| compound | space group | system | theory | result |
|---|---|---|---|---|
| Mo2Ba3O7 | I4/mmm | -2% biaxial strain in the (110) plane | PET-OMAD-S (machine-learned potential) | energy relative to the unstrained cell 8.970 meV/atom; mean in-plane stress, positive in tension -5.175 GPa |
| GeBi2Sb2Te7 | P-3m1 | +3% uniaxial strain along [11-20] | rev-vdW-DF2 | energy relative to the unstrained cell 4.501 meV/atom; uniaxial stress, positive in tension 1.499 GPa |
| ZnTe | P63mc | +0.75% uniaxial strain along [11-20] | Stillinger-Weber (force field) | energy relative to the unstrained cell 0.277 meV/atom; uniaxial stress, positive in tension 0.428 GPa |
| InGaAl2O6 | Cm | +4.5% biaxial strain in the (100) plane, other dimensions held | MACE-MPA-0 (machine-learned potential) | energy relative to the unstrained cell 49.32 meV/atom; mean in-plane stress, positive in tension 14.01 GPa |